Cu1 Ga1 Pt2 (space group I4/mmm) by PET-OMAD-S (machine-learned potential) => ΔHf -0.5 eV/atom
In2 Sn2 Te5 (space group P-3m1) by r2SCAN+rVV10 => ΔHf -0.3 eV/atom
Ge1 Hf3 (space group Pm-3m) by hybrid DFT (HSE06) (remark: doubtful: it includes the strain energy of another functional's geometry) => ΔHf -0.2 eV/atom
strontium selenogallate (space group I422) by r2SCAN+D4 => ΔHf -1.2 eV/atom
C5 Hf1 Nb2 Si2 (space group R3m) by PET-OMat-S (machine-learned potential) => ΔHf 0.1 eV/atom
Mg2 Pd1 Pt1 (space group I4/mmm) by hybrid DFT (HSE06) (remark: doubtful: it includes the strain energy of another functional's geometry) => ΔHf -0.9 eV/atom
ZrTi2O (space group Imma) by hybrid DFT (HSE06) (remark: doubtful: the cells may differ in a second way, such as a distortion that only some of them made, so their differences needn't come from the stated change) => ΔHf -1.5 eV/atom
Cl2 F1 Lu1 (space group C2/c) by SevenNet-0 (machine-learned potential) => ΔHf -2.9 eV/atom
ordered In0.6Ga0.4N (space group R3m) by SG4 (remark: doubtful: it includes the strain energy of another functional's geometry) => ΔHf -0.1 eV/atom
Ba1 Ga5 (space group P6/mmm) by DFT-LDA => ΔHf -0.3 eV/atom
Au1 Cu2 In2 (space group P3m1) by DFT (PBEsol) => ΔHf -0.1 eV/atom
Cl4 Cs2 F2 Se1 (space group I4/mmm) by PET-MAD-S 1.6 (machine-learned potential) => ΔHf -1.7 eV/atom
Cs2PbZn2Te4 (space group C2/m) by DFT (r2SCAN) => ΔHf -0.8 eV/atom
Ba2 O6 Sn1 Zr1 (space group Fm-3m) by DFT (PBEsol) => ΔHf -2.9 eV/atom
Al1 N2 Ti7 (space group Fm-3m) by MS1 => ΔHf -0.9 eV/atom
Ir1 Pd3 Ru2 Zn6 (space group Cmmm) by DFT (PBEsol) => ΔHf -0.3 eV/atom
I1 In1 O6 Ra1 (space group P312) by r2SCAN+D4 => ΔHf -1.6 eV/atom
Cu1 O6 Pb4 Zn1 (space group C2/m) by DFT (PBEsol) => ΔHf -0.9 eV/atom
Cu3 Pt1 Rh2 (space group Amm2) by r2SCAN+SOC => ΔHf 0.0 eV/atom
SrMn2Sn2 (space group I4/mmm) by SCAN+rVV10 => ΔHf -0.4 eV/atom
Mg5NbO6 (space group C2/m) by hybrid DFT (HSE06) (remark: doubtful: a missing or small moment may come from starting with too little spin, or none) => ΔHf -2.3 eV/atom
ordered Si2.5Ge0.5C2 (space group I-4) by DFT (r2SCAN) => ΔHf 0.0 eV/atom
Ga1 La1 Rh1 (space group Amm2) by PET-OMat-S (machine-learned potential) => ΔHf -0.8 eV/atom
Mo1 N2 Ti1 (space group Amm2) by hybrid DFT (HSE06) (remark: doubtful: it includes the strain energy of another functional's geometry) => ΔHf -1.1 eV/atom